Calculated properties

Q: What does HSE06 on r2SCAN geometries give for an In atom (bonded to 6 O; 3.46 Å from the defect) at an O vacancy with one H 4.0 Å away (charge -1; as H on metal; the missing O was bonded to 2 In and 2 Zn; the metals nearest to the vacant site are Ga at 1.6 Å, In at 1.6 Å, Zn at 2.1 Å, Ga at 3.2 Å and Zn at 3.4 Å) in amorphous 3:1:1 indium-gallium-zinc oxide (remark: such values missed their lab check, which had only other elements; a learned potential made the glass; it may ionize in a larger cell; metals trap two of the electrons, and in HSE06 such forms are almost never as stable as charge +1)?
A: The quadrupole coupling C_Q of ¹¹⁵In is -251 MHz.

Task: estimate the r2SCAN result for a pair made of calcium incorporated on the gallium sublattice and a missing gallium atom in beta-gallium(III) oxide (Ga sites: CN = 4 to O, d_avg = 1.84 Å, and CN = 6 to O, d_avg = 2.00 Å, M = 2 μB (q = 0), 1 μB (q = -1)) (remark: the same atoms are lower as another defect; the spin is unsure; such energies were too low in their lab check).
Answer: vertical emission energy if radiative (electron capture at charge 0) 1.09 eV and vertical photoionization energy (electron release from charge -1) 2.85 eV

Q: What does harmonic transition-state theory on r2SCAN+rVV10//rev-vdW-DF2 give for the dissociation of adsorbed N₂O into adsorbed N₂ and O on CH₂CHCH₂-precovered Ru(0001) (2.9 CH₂CHCH₂ per nm²) (lateral cell area: 1.02 nm²) (remark: the same calculation in rev-vdW-DF2 missed its lab check on clean surfaces' barriers)?
A: The log10 of the forward rate constant in s⁻¹ (200 °C) is 11.4, the log10 of the forward rate constant in s⁻¹ (300 °C) is 11.7, the log10 of the forward rate constant in s⁻¹ (400 °C) is 12.0, the log10 of the backward rate constant in s⁻¹ (300 °C, per site at unit coverages) is -12.1 and the log10 of the reaction probability per collision from the gas (300 °C, if the layer doesn't block it) is 0.0.

Q: What does ωB97M-V//r2SCAN+rVV10 give for SiHMe3 adsorbed on GaN(0001), with NH2 on three in four of the top Ga atoms and NH3 on the rest (molecular adsorbate, areal density 0.95 nm⁻²) (remark: not checked against measurements; the slab has an unscreened polarization field)?
A: The adsorption energy (negative if bound) is -0.40 eV.

Task: estimate the r2SCAN + transition-state theory result for H at an interstitial site in amorphous InGaZnO₄ formed by cooling at 270 K/ps (S8 (168-atom structural model)) (remark: a learned potential made the glass; not checked against measurements).
Answer: ratio of the proton's diffusivity to the deuteron's (at 100 °C) 1.8

Task: estimate the rev-vdW-DF2 result for an ordered monolayer of the sulfonic acid C10H5F17O3S (R-SO3H → RSO3* + ½ H2, R = 1H,1H,2H,2H-perfluorodecyl) on (100) face of bare copper (2.25 × 10¹⁴ molecules/cm², 1 per cell) (remark: this kind of calculation missed its lab check).
Answer: monolayer thickness (from the uncoated surface's top atom to the molecules', not counting H) 11.7 Å

Task: estimate the HSE06 result for a pair made of a gold substitutional and a tin substitutional in diamond cubic silicon (charge 0, spin 1/2, about Cs symmetry, nucleus: Si with 4 Si at 2.32 to 2.36 Å, 4.7 Å from the atom with the most spin, mean of 2 alike) (remark: the isotropic part lacks core polarization).
Answer: principal ²⁹Si hyperfine value (smallest in size) -11.1 MHz, principal ²⁹Si hyperfine value (middle in size) -11.2 MHz and principal ²⁹Si hyperfine value (largest in size) -19.6 MHz

Task: estimate the r2SCAN result for an extra Au atom in OSG (SiCOH) in which one quarter of the bridges are CH₂ (EF halfway between the valence and conduction band edges) (remark: not checked against measurements; the glass is a bond-switching model; no lower charge was tried).
Answer: most stable charge state -1 e